First-principles data

| Crystal | Case | Method | Remark | Reaction energy (each species adsorbed separately) [eV] |
|---|---|---|---|---|
| the reaction N2H4* → NH2NH* + H* on Ir(111) precovered with 7.8 CO per nm² | 1.03 nm² cell | r2SCAN+rVV10//rev-vdW-DF2 | not checked against measurements; the layer rearranges into a higher form than its reference, and a lower one may exist | -0.14 |
| H2O* → OH* + H* on Ru(0001) with 2.9 trimethylenemethane units per nm² preadsorbed | 1.02 nm² cell, tmm: trimethylenemethane | rev-vdW-DF2 | not checked against measurements | -0.50 |
| reaction AlCpI2* → AlCpI* + I* on Al-terminated D023-ZrAl3(110) | - | r2SCAN+rVV10//rev-vdW-DF2 | this method puts whole depositions too far uphill | -0.32 |
| surface reaction Ru(C2H5)Cl(CO)3* + H* ⟶ RuCl(CO)3* + C2H6* on the Al/Ru-terminated RuAl(110) slab | - | r2SCAN+rVV10//rev-vdW-DF2 | this method puts whole depositions too far uphill; a ligand is bound by another atom than usual; the slab's lower magnetic state isn't used | 0.05 |